DFT results

crystal; space group; functional; magnetization M [μB per atom]
K3Bi2InS6; R3m; r2SCAN+rVV10; 0.0
Sc4Zr2Si6O19N2; C2/m; r2SCAN; 0.0
Bi₃Sr₄I; Im-3m, no. 229; r2SCAN+rVV10; 0.0
InAg₂Sc; Fm-3m, no. 225; r2SCAN; 0.0
Ni₃BaK₂O₆; P-1, no. 2; r2SCAN+U; 0.0
delafossite RhAgO₂; R-3m, no. 166; SCAN; 0.0
Pt₃Ca₂O₈; R-3m, no. 166; HSE06; 0.0
Ti₅Ge₃O₁₆; P-4m2, no. 115; r2SCAN+U; 0.0
Fe₄PaP₁₂; Im-3, no. 204; r2SCAN; 0.1
MoLa₃C₃; P6₃/m, no. 176; r2SCAN; 0.0
Bi₂PTe₃I₂Br; Cm, no. 8; rev-vdW-DF2; 0.0
Tl2CdSnTe4; I-42m; r2SCAN; 0.0